formula	space group	theory	result
Bi(SO4)F	C2/m, monoclinic	r2SCAN shifted to the HSE06 gap+SOC	n(0) 1.81; ε∞ 3.27; RI at 589 nm 1.84; Δn (long-wavelength limit) 0.047; refractive-index anisotropy at 589 nm 0.059; Abbe no. 31
Tl4Sc3NpTe8	R-3m, rhombohedral	r2SCAN+rVV10 shifted to the HSE06 gap	n(0) 3.30; ε∞ 10.9; RI at 589 nm 3.65; Δn (long-wavelength limit) 0.027; refractive-index anisotropy at 589 nm 0.712; direct absorption onset at α = 1 μm⁻¹ 1.23 eV